Calculated properties

the sixth transition state in the aqueous cleavage of the Si-N bond of Si(OSiH3)(NH2)2-NHSiH3 (a cluster model of silicon oxynitride) by HF with H3O⁺, 3 further explicit waters, etchant at 1 mol/L, its parts already together, associative path; at this point: Si-N breaks; ωB97M-V/SMD//B3LYP-D4; Si-N Wiberg bond order (bond to the leaving group) 0.10; intrinsic atomic orbital charge on the central Si 1.87 e; intrinsic atomic orbital charge on the leaving N -1.00 e
the second intermediate in the aqueous cleavage of the Si-N bond of Si(NH2)3-NH2 (a cluster model of silicon nitride) by H2PO4⁻, 3 further explicit waters, etchant at 1 mol/L, associative path; at this point: adduct; ωB97M-V/SMD//B3LYP-D4; Si-N Wiberg bond order (bond to the leaving group) 0.37; intrinsic atomic orbital charge on the central Si 1.72 e; intrinsic atomic orbital charge on the leaving N -0.77 e; Si-O Wiberg bond order (new bond) 0.53
fourth intermediate in the aqueous cleavage of the Si-N bond of Si(NH2)3-NHSi(NH2)3 (a cluster model of silicon nitride) by acid hydrolysis with H3O⁺, 3 further explicit waters, etchant at 1 mol/L, associative path; at this point: adduct; ωB97M-V/SMD//B3LYP-D4; Si-N Wiberg bond order (bond to the leaving group) 0.55; intrinsic atomic orbital charge on the central Si 1.75 e; intrinsic atomic orbital charge on the leaving N -0.97 e; Si-O Wiberg bond order (new bond) 0.79
first intermediate (INT1) of the Si(NH₂)₃-NHBH₂ + HF₂⁻ reaction in water (Si–N bond cleavage, cluster model of SiBN), 3 further explicit waters, etchant at 1 mol/L, associative path; at this point: adduct; ωB97M-V/SMD//B3LYP-D4; Si-N Wiberg bond order (bond to the leaving group) 0.65; intrinsic atomic orbital charge on the central Si 1.79 e; intrinsic atomic orbital charge on the leaving N -0.94 e; Si-F Wiberg bond order (new bond) 0.48
eighth transition state in the aqueous cleavage of the Si-N bond of Si(NHSiH3)2F-NHSiH3 (a cluster model of silicon nitride) by water (helped by H3PO4), 3 further explicit waters, etchant at 1 mol/L, associative path; at this point: Si-N breaks; ωB97M-V/SMD//B3LYP-D4; Si-N Wiberg bond order (bond to the leaving group) 0.16; intrinsic atomic orbital charge on the central Si 1.85 e; intrinsic atomic orbital charge on the leaving N -0.99 e
second intermediate in the aqueous cleavage of the Si-N bond of Si(OH)3-NHSiH3 (a cluster model of silicon nitride) by water (helped by NH4⁺), 3 further explicit waters, etchant at 1 mol/L, associative path; at this point: adduct; ωB97M-V/SMD//B3LYP-D4; Si-N Wiberg bond order (bond to the leaving group) 0.38; intrinsic atomic orbital charge on the central Si 1.85 e; intrinsic atomic orbital charge on the leaving N -0.93 e
the first intermediate in the aqueous cleavage of the Si-N bond of Si(SiH3)(NH2)2-NHSiH3 (a cluster model of silicon-rich nitride) by HF with H3O⁺, 3 further explicit waters, etchant at 1 mol/L, its parts already together, associative path; at this point: adduct; ωB97M-V/SMD//B3LYP-D4; Si-N Wiberg bond order (bond to the leaving group) 0.84; intrinsic atomic orbital charge on the central Si 1.41 e; intrinsic atomic orbital charge on the leaving N -1.16 e; Si-F Wiberg bond order (new bond) 0.46
the first intermediate in the aqueous cleavage of the Si-N bond of Si(NH2)(OH)2-NHSiH3 (a cluster model of silicon nitride) by OH⁻, 3 further explicit waters, etchant at 1 mol/L, associative path; at this point: adduct; ωB97M-V/SMD//B3LYP-D4; Si-N Wiberg bond order (bond to the leaving group) 0.72; intrinsic atomic orbital charge on the central Si 1.78 e; intrinsic atomic orbital charge on the leaving N -1.18 e
the third intermediate in the aqueous cleavage of the Si-N bond of Si(NH2)2(OH)-NHSiH3 (a cluster model of silicon nitride) by H3PO4 with H3O⁺, 3 further explicit waters, etchant at 1 mol/L, its parts already together, associative path; at this point: adduct; ωB97M-V/SMD//B3LYP-D4; Si-N Wiberg bond order (bond to the leaving group) 0.46; intrinsic atomic orbital charge on the central Si 1.78 e; intrinsic atomic orbital charge on the leaving N -0.93 e
the third transition state in the aqueous cleavage of the Si-N bond of Si(NHSiH3)F2-NHSiH3 (a cluster model of silicon nitride) by HF with H3O⁺, 3 further explicit waters, etchant at 1 mol/L, its parts already together, associative path; at this point: H transfer; ωB97M-V/SMD//B3LYP-D4; Si-N Wiberg bond order (bond to the leaving group) 0.57; intrinsic atomic orbital charge on the central Si 1.96 e; intrinsic atomic orbital charge on the leaving N -0.96 e
first reaction intermediate formed when HF breaks the Si-N bond of Si(NH₂)₃-NHSi(CH₃)₃ (a model cluster for SiCN) in water, 3 further explicit waters, etchant at 1 mol/L, associative path; at this point: adduct; ωB97M-V/SMD//B3LYP-D4; Si-N Wiberg bond order (bond to the leaving group) 0.77; intrinsic atomic orbital charge on the central Si 1.76 e; intrinsic atomic orbital charge on the leaving N -1.17 e; Si-F Wiberg bond order (new bond) 0.48
first intermediate in the aqueous cleavage of the Si-N bond of Si(OSi(OH)3)(OH)2-NHSiH3 (a cluster model of nitride with silica on it) by acid hydrolysis with H3O⁺, 3 further explicit waters, etchant at 1 mol/L, associative path; at this point: adduct; ωB97M-V/SMD//B3LYP-D4; Si-N Wiberg bond order (bond to the leaving group) 0.45; intrinsic atomic orbital charge on the central Si 1.88 e; intrinsic atomic orbital charge on the leaving N -0.93 e